| Compound | Space group | System | Theory | Result |
|---|---|---|---|---|
| CsNaSeCl₆ | P312, no. 149 | - | r2SCAN+rVV10 | electron effective mass mn* (density of states) 7.2 m_e; NC (300 K) 4.8e+20 per cm³; energy offset of the second conduction band from the first 0.00 eV; effective mass (holes) 14 m_e; hole density-of-states effective mass 14 m_e; VB effective density of states at 300 K 1.3e+21 per cm³ |
| Sc5Mg4Al | P4/mmm | - | r2SCAN | spectral extent of optical hyperbolicity 0.00 eV; avg. Im ε_inter for λ from 800 to 2500 nm 27 |
| Ag(NH₃)Br | P2₁/m, no. 11 | - | r2SCAN+rVV10 | stiffness coefficient c46 0.6 GPa |
| YScSe₃ | C2, no. 5 | - | r2SCAN+rVV10 | stiffness coefficient c44 34.0 GPa; stiffness coefficient c55 36.5 GPa; stiffness coefficient c66 32.9 GPa; stiffness coefficient c15 -5.4 GPa; stiffness coefficient c25 4.4 GPa; stiffness coefficient c35 -0.2 GPa |
| Sc₆Hf₂Zr | P6̄m2, no. 187 | - | r2SCAN | ⟨q_Bader⟩(Sc) 0.67 e; ⟨q_Bader⟩(Hf) -1.33 e; ⟨q_Bader⟩(Zr) -1.23 e |
| Sr₂GeO₄ | Ama2, no. 40 | - | r2SCAN | bulk modulus B0 78 GPa |
| TiTaTe₄ | P2/m, no. 10 | - | r2SCAN+rVV10 | L* (CIELAB colour) 61; a* coordinate in CIELAB color space 0.00; color parameter b* -4; chroma (C*ab) 4 |
| Y₃Ni₂CuAl₃ | P6̄2m, no. 189 | - | r2SCAN | formation energy per atom -0.54 eV per atom |
| NiIrGaAl | P4mm | 193Ir Mössbauer spectrum | r2SCAN | δIS (Ir, rel. to Ir metal) -0.58 mm/s |
| Nb₄CoGa | P4/mcc, no. 124 | - | r2SCAN | calculated VBM–CBM gap 0.00 eV |
| CaZr(PO₄)₂ | C2/m, no. 12 | - | r2SCAN | splitting of the top two valence bands 0.33 eV |
| cubic MgO₂ | - | - | r2SCAN shifted to the HSE06 gap | zero-frequency electronic refractive index 1.66; ion-clamped dielectric constant 2.76; refractive index n (λ = 589 nm) 1.67; Abbe's number 67; absorption threshold for vertical transitions at α = 1 μm⁻¹ 6.50 eV; calculated absorption onset energy minus bandgap 0.14 eV |